Simulation summary

compound & space group & theory & remark & result \\
\hline
Ba2C2Te & C2/m, no. 12 & MACE-MPA-0 (machine-learned potential) & doubtful: it relaxed to a cell whose proportions differ from the given one's by over 8% & volume per atom 31.0 Å^3/atom \\
In3Ga3N5As & P3m1, no. 156 & rSCAN & - & density of states within about 0.4 eV of the Fermi energy 0.147 states/eV per atom \\